Simulation summary

Crystal & Case & Method & Remark & Harmonic frequency ω [cm-1] \\
\hline
α-cristobalite SiO2(101) with 4.9 single silanols per nm² & band of the bend of SiH bonded to two N and O (mixed with the torsion of OH bonded to Si; the lower in wavenumber of 2 such; one mode per cell) at the reacting site after the step Hf-O-H* + SiH(NMe2)3 → Hf-O-SiH(NMe2)2* + HNMe2 (earlier: HfCl4 binds at O-H and loses Cl as HCl, then H2O replaces the grafted group's Cl with OH, releasing HCl (three times)), 1.6 nm² cell & DFT-PBEsol & such values missed their lab check in r2SCAN+rVV10; the product may have lower forms & 758 \\